Task: estimate the transition-state theory on rev-vdW-DF2//r2SCAN+rVV10 (no better than guessing on published processes) result for the initial uptake of Si2H6 with no inhibitor on bare Si(100), with buckled dimers (p(2×2)) versus amorphous Si3N4 with 4.3 NH2 and 4.3 NH per nm² (precursor at 10 Pa) (remark: this method missed its lab check on sticking probabilities; first steps on ideal surfaces, not a film's selectivity; one patch of a glass that a learned potential made; the slab has a lower form; this approach missed its lab check on selectivity; uptake on Si3N4 may be too low).
Answer: common logarithm of the uptake rate on bare Si normalized to that on Si3N4 at 400 °C 7.7